Simulation summary

According to DFT-r2SCAN, trigonal Sr6Pd2Au (P-31m, No. 162) has a ρ × λ (worst axis) of 44.5 ×10⁻¹⁶ Ω m².
According to DFT-r2SCAN, tetragonal K2Mg5In3 (I4/mmm, No. 139) has a ρ × λ (worst axis) of 336 ×10⁻¹⁶ Ω m².
At the DFT-r2SCAN level, tetragonal YAuP2 (P4/nmm, No. 129) shows a ρ × λ (worst axis) of 238 ×10⁻¹⁶ Ω m².
At the DFT-r2SCAN level, orthorhombic Mn6Co5Ga (Cmmm, No. 65) shows a ρ × λ (worst axis) of 23.8 ×10⁻¹⁶ Ω m² and a current spin polarization of 77 %.
At the DFT-r2SCAN level, tetragonal VCr4Ir5 (P4/mmm, No. 123) shows a ρ × λ (worst axis) of 14.5 ×10⁻¹⁶ Ω m².
According to DFT-r2SCAN, rhombohedral La2Mn2Ni15 (R-3m, No. 166) has a ρ × λ (worst axis) of 20.2 ×10⁻¹⁶ Ω m² and a current spin polarization of 55 %.
At the DFT-r2SCAN level, Ba8RhAgAu2 (P2/m) shows a ρ × λ (worst axis) of 50.0 ×10⁻¹⁶ Ω m².
According to DFT-r2SCAN, hexagonal LaCu3Zn2 (P6/mmm, No. 191) has a ρ × λ (worst axis) of 16.4 ×10⁻¹⁶ Ω m².
According to DFT-r2SCAN, hexagonal Co3Ni3Cu (P63/m, No. 176) has a ρ × λ (worst axis) of 10.6 ×10⁻¹⁶ Ω m² and a current spin polarization of 86 %.
At the r2SCAN+rVV10 level, monoclinic MgBi2 (C2/m, No. 12) shows a ρ × λ (worst axis) of 44.7 ×10⁻¹⁶ Ω m².
At the DFT-r2SCAN level, tetragonal Fe3Ir2Pd (P4/mmm, No. 123) shows a ρ × λ (worst axis) of 21.2 ×10⁻¹⁶ Ω m².
According to DFT-r2SCAN, rhombohedral Mg4Pd3As (R-3m, No. 166) has a ρ × λ (worst axis) of 13.5 ×10⁻¹⁶ Ω m².
At the DFT-r2SCAN level, monoclinic SrPtP2 (P2/m, No. 10) shows a ρ × λ (worst axis) of 156 ×10⁻¹⁶ Ω m².
According to DFT-r2SCAN, Ca4YS5 (I4/mmm) has a ρ × λ (worst axis) of 293 ×10⁻¹⁶ Ω m².
According to DFT-r2SCAN, tetragonal YCuAl3 (I4mm, No. 107) has a ρ × λ (worst axis) of 22.3 ×10⁻¹⁶ Ω m².
At the DFT-r2SCAN level, orthorhombic Rh6Al5Si (Immm, No. 71) shows a ρ × λ (worst axis) of 21.8 ×10⁻¹⁶ Ω m².
At the r2SCAN+rVV10 level, hexagonal BiNb3Te3 (P63/m, No. 176) shows a ρ × λ (worst axis) of 121 ×10⁻¹⁶ Ω m².
At the DFT-r2SCAN level, orthorhombic ZrIrGa (Pnma, No. 62) shows a ρ × λ (worst axis) of 23.4 ×10⁻¹⁶ Ω m².
According to r2SCAN+rVV10, orthorhombic TaTe2 (Pnma, No. 62) has a ρ × λ (worst axis) of 79.2 ×10⁻¹⁶ Ω m².
At the DFT-r2SCAN level, orthorhombic Mo2Fe6P3 (Pmmn, No. 59) shows a ρ × λ (worst axis) of 33.3 ×10⁻¹⁶ Ω m² and a current spin polarization of -5 %.
According to DFT-r2SCAN, SrAu11Zn (C2/m) has a ρ × λ (worst axis) of 18.6 ×10⁻¹⁶ Ω m².
According to DFT-r2SCAN, rhombohedral LaY (R3m, No. 160) has a ρ × λ (worst axis) of 56.0 ×10⁻¹⁶ Ω m² and a current spin polarization of 0.0 %.
According to DFT-r2SCAN, monoclinic Pd5Pt2In2 (C2/m, No. 12) has a ρ × λ (worst axis) of 15.4 ×10⁻¹⁶ Ω m².
According to DFT-r2SCAN, orthorhombic Sr3Au4Zn4 (Immm, No. 71) has a ρ × λ (worst axis) of 18.3 ×10⁻¹⁶ Ω m².